Calculated properties

| crystal | symmetry | method | density of states within about 0.4 eV of the Fermi level [states/eV per atom] |
|---|---|---|---|
| Hg3Ga3SbAs2Te3 | Cm | optB88-vdW | 0.088 |